First-principles data

Q: What does PBEsol+D3(BJ) give for rhombohedral LaBaNO [R3m] (ε_biax = -2.4% in the (0001) plane)?
A: The average electron effective mass is 0.61 m0.

Task: estimate the HSEsol result for orthorhombic Cu₂TlCsBr₄ [I222] (remark: doubtful: this method may have relaxed the cell to another structure than the given one).
Answer: average electron effective mass 0.69 m0

Task: estimate the GGA-PBEsol result for Al2TaNbO8 [Cm] (-3% biaxial strain in the (100) plane, other dimensions held).
Answer: average electron effective mass 1.45 m0

Q: What does r²SCAN give for rhombohedral MgGeO₃ [R32]?
A: The average electron effective mass is 0.33 m0.

Q: What does DFT-LDA give for trigonal Zn₂Sn₄Se₅Te [P3m1] (remark: doubtful)?
A: The average electron effective mass is 0.61 m0.

Q: What does r²SCAN give for tetragonal Hf₂GeSiO₈ [I-4]?
A: The average electron effective mass is 1.40 m0.

Task: estimate the GGA-PBEsol result for K4In4As3P [P1].
Answer: average electron effective mass 0.17 m0

Q: What does HISS give for 1:2 ordered perovskite Ta₂MgBa₃O₉?
A: The average electron effective mass is 0.67 m0.

Q: What does vdW-DF give for tetragonal Al₄GaAs₅ [I-4m2] (-1% [110] uniaxial strain)?
A: The average electron effective mass is 0.35 m0.

Q: What does GGA-PBEsol give for orthorhombic BeCd₃S₂Te₂ [Pmm2]?
A: The average electron effective mass is 0.11 m0.

Task: estimate the HSE06+D3 result for triclinic C₄H₆O₂Te₂ [P-1] (remark: doubtful).
Answer: average electron effective mass 2.95 m0

Q: What does rev-vdW-DF2 give for rhombohedral CaAsS₃ [R-3] (at the lattice parameters of CaPS₃)?
A: The average electron effective mass is 0.77 m0.

Task: estimate the r²SCAN result for orthorhombic Bi₂TeO₆ [Aea2] (ε_biax = +1.5% in the (001) plane, all other strains zero).
Answer: average electron effective mass 0.48 m0

Task: estimate the TASK result for BaSrO4 [C2/m] (at 12 GPa).
Answer: average electron effective mass 0.55 m0

Q: What does GGA-PBEsol give for Na2InGaSe4 [I-4]?
A: The average electron effective mass is 0.20 m0.

Task: estimate the HSE result for Lu3Ga2Al2N7 [R3m].
Answer: average electron effective mass 0.34 m0

Q: What does HSE06+D3 give for CBr4 [I-42m] (at 2 GPa)?
A: The average electron effective mass is 1.02 m0.

Q: What does r²SCAN give for hexagonal La₂O₃?
A: The average electron effective mass is 1.34 m0.

Task: estimate the MS1 result for tetragonal LaNaK₂F₆ [P4/mbm].
Answer: average electron effective mass 0.65 m0

Q: What does HSE give for rhombohedral In₂YRbI₆ [R3] (remark: doubtful)?
A: The average electron effective mass is 1.83 m0.

Task: estimate the SCAN+rVV10 result for tetragonal AlInBaO₄ [I4mm].
Answer: average electron effective mass 0.31 m0

Task: estimate the r²SCAN result for SnTiO3 [R-3c] (remark: doubtful).
Answer: average electron effective mass 0.76 m0

Q: What does r2SCAN-L give for a sheet of Ge2S3Se (on the lattice of Sn2S3Se) (remark: doubtful)?
A: The average electron effective mass is 0.39 m0.

Task: estimate the GGA-PBEsol result for RbBaCl3 [R-3] (on the lattice of RbPbCl3).
Answer: average electron effective mass 0.45 m0

Q: What does DFT-LDA give for rhombohedral Cd₃Pb₂S₄Se [R3m] (remark: doubtful)?
A: The average electron effective mass is 0.23 m0.

Task: estimate the rVV10 result for triclinic C₂₄H₁₅BiF₆O₈S₈ [P-1] (remark: doubtful).
Answer: average electron effective mass 2.52 m0

Q: What does r²SCAN give for SrCaSc4O8 [Amm2] (on the lattice of SrCaY4O8)?
A: The average electron effective mass is 1.01 m0.

Q: What does optB88-vdW give for a two-dimensional (2D) nanosheet of PtO₂ (at the lattice parameters of SnO₂)?
A: The average electron effective mass is 3.02 m0.

Q: What does r²SCAN give for triclinic Zn₂Mg₂HgSTe₄ [P1] (at the lattice parameters of HgZn₂Cd₂STe₄)?
A: The average electron effective mass is 0.13 m0.

Q: What does LAK give for monoclinic BiSeI [P2₁/m]?
A: The average electron effective mass is 0.27 m0.

Task: estimate the GGA-PBEsol result for orthorhombic Li₅PS₄Cl₂ [Amm2] (-1.5% [010] uniaxial strain).
Answer: average electron effective mass 1.21 m0

Task: estimate the rVV10 result for C6H8N2O2Te [P21/c].
Answer: average electron effective mass 1.31 m0